First-principles data

a (100)-oriented InAl<sub>2</sub>P<sub>2</sub>As surface (#44) (8.0 Å film) was studied in MACE-MPA-0+D3(BJ) (machine-learned potential), where its surface energy equals 0.88 J/m².